Calculated properties

HSE06 gives Cu2 P2 Pb1 Sr1 in P3̄m1, trigonal (constrained to the SrPbCu₂As₂ lattice) (remark: doubtful) a calculated band-gap energy of 0.26 eV. r2SCAN-L predicts that Cd1 Pb1 Sn2 Te4 in P2/m, monoclinic has a calculated band-gap energy of 0.00 eV. HSE06 gives Cd2Mg2ZnSe5 in R3m a calculated band-gap energy of 2.02 eV. Measurements on unstrained AgAlSe2 (chalcopyrite, I-42d) find a band gap of 2.55 eV. evGW0@r2SCAN gives AgAlSe2 in P3m1 (-0.75% uniaxial strain along [1-100]) a calculated band-gap energy of 2.06 eV. PBEsol+SOC gives Al2 Co3 Fe3 V4 in I4/mmm, tetragonal a calculated band-gap energy of 0.00 eV. r2SCAN gives Mo1 Ta10 W1 in C2/m, monoclinic (+0.75% (001) biaxial strain) a calculated band-gap energy of 0.00 eV. LAK predicts that Pd3 Pt2 in I4/mmm, tetragonal (+1.5% biaxial strain parallel to (110), zero out-of-plane strain) has a calculated band-gap energy of 0.00 eV. GW (G₀W₀@HSE06) predicts that Te2As2S in R-3m has a calculated band-gap energy of 0.91 eV. In experiments on unstrained Co3Si (phase not stated), the band gap is 0 eV (metallic, no gap). rSCAN gives Co3Si in P63/mmc (+3% biaxial strain in the (10-10) plane) a calculated band-gap energy of 0.00 eV. TASK gives As2 In2 O1 Rb2 in C2/m, monoclinic a calculated band-gap energy of 2.00 eV. HSEsol predicts that Hf3 Ir1 Zr2 in R3̄m, rhombohedral has a calculated band-gap energy of 0.00 eV. DD-PBE0 gives Mg4 O5 Zn1 in I4/m, tetragonal (+1.5% biaxial strain parallel to (100), zero out-of-plane strain) a calculated band-gap energy of 5.99 eV. HISS gives Ge1 Ni6 Si2 in P6̄2m, hexagonal (remark: doubtful: it relaxed to a cell whose proportions differ from the given one's by over 8%) a calculated band-gap energy of 0.00 eV. HSE06 predicts that Hg1 Mg3 S4 in P4̄3m, cubic (uniaxially strained by -2.25% along [001]) has a calculated band-gap energy of 2.83 eV. DD-r2SCANH gives Al3 In1 Sb4 in I4̄2m, tetragonal a calculated band-gap energy of 1.67 eV. HSE06 gives Ga3 N2 Sb1 in Cmc2₁, orthorhombic a calculated band-gap energy of 1.35 eV.